AM05 gives corundum-type Ga2O3 (uniaxially strained by +2% along [0001], zero transverse strain) a theoretical band gap of 2.58 eV. As measured, unstrained Ga2O3 (α, corundum, R-3c) has a band gap of 5.1 eV. DFT-LDA gives Si2GeSn (#115) (+1.5% isotropic strain within the (001) plane) (remark: doubtful: the gap is so narrow that the bands may be crossed or inverted) a theoretical band gap of 0.03 eV. HSE06@PBE gives cubic Y2O3 (#206) a theoretical band gap of 5.78 eV. Experiment gives it a band gap of 5.8 eV. DFT (r2SCAN) gives BN (#42) (under uniaxial strain of -2% in the [001] direction) a theoretical band gap of 4.11 eV. As measured, unstrained BN (phase not stated) has a band gap of 6.4 eV (300 K, indirect). DFT (r2SCAN) gives CsCeO2 (#123) (under uniaxial strain of +1% in the [001] direction) a theoretical band gap of 0.00 eV. HSE06@PBE gives Mg2GaAl3O8 (#12) (-1.6% isotropic strain within the (100) plane) a theoretical band gap of 5.69 eV. DFT (PBE) predicts that Pb2HfZrO6 (#123) (at 4 GPa) has a theoretical band gap of 2.43 eV. AM05 gives MnFe2Pt3Ni6 (Pmm2) (+3.6% biaxial strain in the (100) plane) a theoretical band gap of 0.00 eV. PBE0@PBE gives Al2PAs (#160) (-1% isotropic strain within the (0001) plane) a theoretical band gap of 2.60 eV. PBE0 gives zinc-blende GaAs (#216) a theoretical band gap of 1.27 eV. When it is measured, the band gap is 1.42 eV (300 K). revPBE gives Cs2Ge2Cl3Br3 (#8) (+2.25% [001]/[010] shear strain) a theoretical band gap of 0.25 eV. DFT (PBEsol) predicts that PbV2SnO6 (#225) has a theoretical band gap of 0.00 eV. DFT (PBE) predicts that TaW (#65) (+2.4% isotropic strain within the (001) plane) has a theoretical band gap of 0.00 eV. HSEsol predicts that Cu6Sb3As (#166) has a theoretical band gap of 0.00 eV. PBE+D3(BJ) predicts that CaAgAs (#189) has a theoretical band gap of 0.00 eV. LDA (VWN) predicts that Mn3Co (P4/mmm) (remark: doubtful) has a theoretical band gap of 0.00 eV. HSE06@PBE predicts that a two-dimensional crystal of As2Se3 (-1.6% uniaxial strain along the shortest lattice vector) has a theoretical band gap of 2.05 eV. PBE0 gives H2MnO2 (#12) a theoretical band gap of 3.89 eV. DFT (PBEsol) gives ZrSi3O8 (#12) a theoretical band gap of 2.93 eV. GW (G₀W₀@PBE) predicts that SnPb3O4 (I4mm) (-1.2% biaxial strain in the (001) plane) has a theoretical band gap of 1.23 eV. vdW-DF gives ZrTiS2Se2 (#164) a theoretical band gap of 0.00 eV. PBE+D3(BJ) gives MgHgCl4 (#115) (at 1 GPa) a theoretical band gap of 2.07 eV. HSE06@PBE gives LuF3 (P-3c1) (+1.2% uniaxial strain along [0001]) a theoretical band gap of 10.74 eV. hybrid DFT (HSE06) gives Sc2InAlN4 (#8) a theoretical band gap of 2.48 eV.